Computed values

crystal & case & theory & remark & ΔEel(separated reactants → product complex) [kJ/mol] \\
\hline
wet-etch step in which aqueous F⁻ breaks the Si-N bond of the SiCN cluster model Si(CH3)(OH)2-NHSiH3 & 3 further explicit waters, etchant at 1 mol/L, associative path & ωB97M-V/SMD//B3LYP-D4 & this method missed its lab check & -63.5 \\
wet-etch step in which aqueous F⁻ breaks the Si-Ge bond of the SiGe cluster model Si(GeH3)2F-GeH3 & 3 further explicit waters, etchant at 1 mol/L, associative path & ωB97M-V/SMD//B3LYP-D4 & this method missed its lab check & -135.6 \\
the aqueous cleavage of the Si-N bond of Si(NH2)(OH)2-N(SiH3)2 (a cluster model of silicon nitride) by HF with H3O⁺ & 3 further explicit waters, etchant at 1 mol/L, its parts already together, associative path & ωB97M-V/SMD//B3LYP-D4 & this method missed its lab check & -165.9 \\
aqueous-phase scission of the titanium–oxygen bond in Ti(OH)2F-OTi(OH)3 (a molecular model for TiO2) by HF & 3 further explicit waters, etchant at 1 mol/L, a path on which the metal first binds the new group & ωB97M-V/SMD//B3LYP-D4 & this method missed its lab check; includes the metal's uptake of water; the metal may hold too few waters; forms with a further bridge, which can be much lower, were left out & -80.7 \\
wet-etch step in which aqueous F⁻ breaks the Si-Ge bond of the SiGe cluster model SiH2(OH)-Ge(GeH3)3 & 3 further explicit waters, etchant at 1 mol/L, associative path & ωB97M-V/SMD//B3LYP-D4 & this method missed its lab check & -104.1 \\
the aqueous cleavage of the Si-Ge bond of Si(GeH3)(OH)2-GeH3 (a cluster model of SiGe) by HF with H3O⁺ & 3 further explicit waters, etchant at 1 mol/L, its parts already together, associative path & ωB97M-V/SMD//B3LYP-D4 & this method missed its lab check & -159.9 \\
Si–O bond-breaking reaction in the etching of SiO2 by aqueous HF2⁻ with NH4⁺, modeled by the Si(OSiH3)F2-OSiH3 cluster & 3 further explicit waters, etchant at 1 mol/L, its parts already together, associative path & ωB97M-V/SMD//B3LYP-D4 & this method missed its lab check & -82.1 \\
the aqueous cleavage of the Ti-O bond of TiF3-OTi(OH)3 (a cluster model of TiO2) by H3PO4 & 3 further explicit waters, etchant at 1 mol/L, a path on which the metal first binds the new group & ωB97M-V/SMD//B3LYP-D4 & this method missed its lab check; includes the metal's uptake of water; the metal may hold too few waters; forms with a further bridge, which can be much lower, were left out & -70.4 \\
aqueous cleavage of the Si-O bond of Si(OH)3-OAs(OH)2 (a cluster model of arsenic-doped oxide) by water (helped by H3PO4) & 3 further explicit waters, etchant at 1 mol/L, associative path & ωB97M-V/SMD//B3LYP-D4 & this method missed its lab check & -49.5 \\
aqueous-phase scission of the gallium–arsenic bond in GaCl2(H2O)-AsH2 (a molecular model for GaAs) by HCl & 3 further explicit waters, etchant at 1 mol/L, its parts already together, a path on which the metal first binds the new group & ωB97M-V/SMD//B3LYP-D4 & this method missed its lab check; includes the metal's uptake of water; the metal may hold too few waters & -65.7 \\
attack of HF in water that splits the Ga–O bond of the anionic gallium silicate model cluster [Ga(OH)3–OSi(OH)3]⁻ & 3 further explicit waters, etchant at 1 mol/L, a path on which the metal first binds the new group & ωB97M-V/SMD//B3LYP-D4 & this method missed its lab check; includes the metal's uptake of water; the metal may hold too few waters; forms with a further bridge, which can be much lower, were left out & -80.0 \\
splitting of the silicon model compound SiH2(OH)-Si(SiH3)3 at the Si-Si bond by the OH⁻ anion in water & 3 further explicit waters, etchant at 1 mol/L, associative path & ωB97M-V/SMD//B3LYP-D4 & this method missed its lab check & -162.5 \\